1. BaAu2Ga2 (I4/mmm), Ag_Au, sublattice concentration 1/10: HSE06 substitution energy 0.81 eV
2. RbTlCdSe2 (C2/m), As_Se (3-fold site), sublattice concentration 1/12: LDA (remark: doubtful: it includes the strain energy of another functional's geometry) substitution energy 1.86 eV
3. CaMg4Rh (Pmma), Cd_Mg (6-fold site), sublattice concentration 1/16: r2SCAN-L (remark: doubtful: it includes the strain energy of another functional's geometry) substitution energy 0.00 eV
4. PdAl3 (P21/m), Zn substituting for Al (3-fold site), 1 in 36: HSE06 substitution energy -0.11 eV
5. TiRh3 (P6_3/mmc), Au_Rh, sublattice concentration 1/18: r2SCAN+rVV10 substitution energy 0.43 eV
6. ilmenite-type ZnGeO3 (R-3), Nb substituting for Ge, 1 in 8: r²SCAN substitution energy -1.57 eV
7. CdZn5SSe5 (P3m1), In substituting for Zn (site 1 of 5), 1 in 15: r²SCAN substitution energy 1.52 eV
8. HfSSe (P1), As_Se (site 1 of 5), sublattice concentration 1/10: PET-OMat-S+D3(BJ) (machine-learned potential) substitution energy 2.16 eV
9. Ag2HgGeS3Se (Cm), In substituting for Hg, 1 in 4: r2SCAN+D3(BJ) (remark: doubtful) substitution energy -0.43 eV
10. TiAg2Cu3Al4 (Cm), Li_Ag (13-fold site), sublattice concentration 1/6: PET-OMat-S (machine-learned potential) substitution energy -0.29 eV
11. Sn3PtS5Se3 (Pm), Te_S (site 1 of 5), sublattice concentration 1/10: LDA (remark: doubtful: it includes the strain energy of another functional's geometry) substitution energy 1.04 eV
12. Ba2Cu6P3 (P-62m), Ca substituting for Ba, 1 in 6: PBEsol substitution energy 0.11 eV
13. CdInGaO4 (Cm), H_O (next to 2 Cd, 1 Ga and 1 In), sublattice concentration 1/16: MS-PBEl (remark: doubtful: it includes the strain energy of another functional's geometry) substitution energy 3.02 eV
14. HfSnS2Se2 (C2/m), Cl_S (next to 3 Sn), sublattice concentration 1/8: rVV10 (remark: doubtful: it relaxed to a cell whose proportions differ from the given one's by over 8%) substitution energy -0.66 eV
15. In3AlAs2Sb2 (Pmm2), Se_As (next to 4 In), sublattice concentration 1/8: PET-MAD-S 1.6+D3(BJ) (machine-learned potential) substitution energy -0.38 eV
16. Cd4Hg2S3Se3 (Pmm2), I_Se (site 1 of 3), sublattice concentration 1/6: PET-MAD-S 1.6 (machine-learned potential) substitution energy 0.50 eV
17. In3Ga3S2Te4 (Cm), Se substituting for S (site 1 of 2), 1 in 6: HSE06+D3(BJ) substitution energy 0.16 eV
18. In3Te4 (R-3m), Au_In (site 2 of 2), sublattice concentration 1/12: HSE06+D3(BJ) substitution energy 1.34 eV
19. CsYbCl3 (R-3m), K_Cs, sublattice concentration 1/7: PET-OMat-S (machine-learned potential) substitution energy 0.37 eV
20. rhombohedral tetraaluminium tricarbide, Ir_Al (4-fold site), sublattice concentration 1/36: LDA (remark: doubtful: it includes the strain energy of another functional's geometry) substitution energy 3.97 eV
21. karrooite (MgTi2O5) (Cmcm), S substituting for O (next to 1 Mg and 3 Ti), 1 in 30: PBEsol substitution energy 4.58 eV
22. Zr5Ga4 (P6_3/mcm), Na_Zr (14-fold site), sublattice concentration 1/20: r²SCAN substitution energy 1.99 eV
23. Ca2Ta2O7 (Fd-3m), Re substituting for Ca, 1 in 8: PBEsol substitution energy 9.05 eV
24. In2AlSb3 (Cmc2_1), Mg_Al, sublattice concentration 1/4: vdW-DF2 (remark: doubtful: it includes the strain energy of another functional's geometry) substitution energy -0.67 eV